Q: What does DFT (r2SCAN) give for the (100) surface of Ca2NiZn (P21/m) (ending in Zn over Ca)?
A: The surface energy is 0.7 J/m^2.

Task: estimate the DFT (r2SCAN) result for the (10-10) facet of 4H hexagonal perovskite RhBaO<sub>3</sub> (a half-occupied layer of Ba<sub>2</sub>O<sub>2</sub> termination above 2 O).
Answer: surface energy 0.9 J/m^2